{"compound": "acid dissociation [Co(C6H6O7)(H2O)3]⁺ ⇌ [Co(C6H5O7)(H2O)3] + H⁺ in water", "system": "ligand, in any protonation state: citrate", "method": "LC-ωPBE-D3(BJ)/SMD//B3LYP-D4 with no outer waters and a literature proton hydration energy", "remark": "the same calculation in ωB97M-V/SMD missed its lab check; the method's mean absolute error on like measurements is 4.1 log units; a species may have a lower form", "acid ionization constant (pK_a) at 25 °C": -3.4}
{"compound": "the aqueous equilibrium [Pt(C2HO4)(H2O)3]⁺ ⇌ [Pt(C2O4)(H2O)2] + H2O + H⁺", "system": "ligand, in any protonation state: oxalate", "method": "r2SCAN-D4/SMD//B3LYP-D4 with no outer waters and a literature proton hydration energy", "remark": "the same calculation in ωB97M-V/SMD missed its lab check; the method's mean absolute error on like measurements is 4.0 log units", "acid ionization constant (pK_a) at 25 °C": -7.7}
{"compound": "[Ti(NH3)(H2O)5]3+ = [Ti(NH3)(OH)(H2O)4]2+ + H+ (aqueous)", "method": "ωB97M-V/C-PCM//B3LYP-D4 with no outer waters and a literature proton hydration energy", "remark": "the same calculation in ωB97M-V/SMD missed its lab check", "acid ionization constant (pK_a) at 25 °C": -14.3}
{"compound": "solution-phase equilibrium [Sr(C4H5O6)(H2O)7]⁺ ⇄ [Sr(C4H4O6)(H2O)6] + H⁺ + H2O (solvent: water)", "system": "ligand, in any protonation state: L-tartrate", "method": "PBE0-D3(BJ)/SMD//B3LYP-D4 with 12 explicit outer waters", "remark": "the same calculation in ωB97M-V/SMD missed its lab check; the method's mean absolute error on like measurements is 2.2 log units", "acid ionization constant (pK_a) at 25 °C": 3.0}
{"compound": "the aqueous equilibrium [Au(NO3)(H2O)] ⇌ [Au(NO3)(OH)]⁻ + H⁺", "system": "ligand, in any protonation state: nitrate", "method": "PBE0-D3(BJ)/SMD//B3LYP-D4 with 12 explicit outer waters", "remark": "the same calculation in ωB97M-V/SMD missed its lab check; the method's mean absolute error on like measurements is 2.2 log units", "acid ionization constant (pK_a) at 25 °C": 4.8}
{"compound": "acid dissociation [Cd(C2H7O7P2)(H2O)4]⁺ ⇌ [Cd(C2H6O7P2)(H2O)4] + H⁺ in water", "system": "ligand, in any protonation state: 1-hydroxyethane-1,1-diphosphonate", "method": "r2SCAN-D4/SMD//B3LYP-D4 with no outer waters and a literature proton hydration energy", "remark": "the same calculation in ωB97M-V/SMD missed its lab check; the method's mean absolute error on like measurements is 4.0 log units", "acid ionization constant (pK_a) at 25 °C": -3.7}
{"compound": "solution-phase equilibrium [Pb(C2H3O2)(H2O)3]⁺ ⇄ [Pb(C2H3O2)(OH)(H2O)] + H⁺ + H2O (solvent: water)", "system": "ligand, in any protonation state: acetate", "method": "ωB97M-V/SMD//B3LYP-D4 with no outer waters and a literature proton hydration energy", "remark": "this method missed its lab check; the method's mean absolute error on like measurements is 4.1 log units", "acid ionization constant (pK_a) at 25 °C": 6.4, "standard reaction Gibbs energy at 25 °C [kJ mol⁻¹]": 36.5}
{"compound": "the aqueous equilibrium [Pt(C2H8N2)(H2O)2]²⁺ ⇌ [Pt(C2H8N2)(OH)(H2O)]⁺ + H⁺", "system": "ligand, in any protonation state: ethylenediamine", "method": "ωB97M-V/SMD//B3LYP-D4 with no outer waters and a literature proton hydration energy", "remark": "this method missed its lab check; the method's mean absolute error on like measurements is 4.1 log units", "acid ionization constant (pK_a) at 25 °C": 1.8, "standard reaction Gibbs energy at 25 °C [kJ mol⁻¹]": 10.2}